First-principles data

H|Ge1Si1|H at −3% strain with 21×10¹² holes per cm² by VASP (PBE, rigid bands) => Stark-effect gap shift ΔE_g 62 meV, V_G -1.13 V, capacitance-equivalent oxide thickness 1.67 nm
MoTe2 (dopant: Sb, doping density: 10^20.1/cm³, growth: 800 °C at anion share 0) by HSE06 defect energies with mass action (remark: an upper limit) => base-10 logarithm of the compensating charge per cubic centimeter 12
LaPb4CsF12 in Cmmm by r²SCAN => theoretical density 6.76 g/cm^3, energy relative to competing phases 36 meV atom⁻¹, atomization energy per atom 4.47 eV/atom
Ga6ZrDy in Fm-3m by r²SCAN => theoretical density 7.77 g/cm^3, energy relative to competing phases 32 meV atom⁻¹, total DOS at the Fermi energy 0.22 per eV per atom